W4V2CN5 (space group P3m1, No. 156) by DFT-PBEsol => wavenumber of the lowest-lying optical phonon at the Brillouin zone centre (negative if imaginary) 58.75 cm-1, 300 K lattice-scattering resistivity in the basal plane 20.57 μΩ cm, phonon-limited resistivity along the c axis at 300 K 279.9 μΩ cm, electron-phonon coupling constant λ 0.603, electronic mean free path at T = 300 K 4.580 nm
CoPtF6 (space group R-3, No. 148), under 3 GPa pressure by DFT-r2SCAN => wavenumber of the lowest-lying optical phonon at the Brillouin zone centre (negative if imaginary) 168.2 cm-1